Simulation summary

We ran DFT-r2SCAN on bismuth at the Σ9 (114)[11̄0] symmetric tilt grain boundary in bcc molybdenum (A = 0.84 nm² per solute) (remark: not checked against measurements) and found that its free-surface segregation energy from a substitutional site in bulk Mo (negative if bound) (solute left where the cleavage finds it) is -4.01 eV.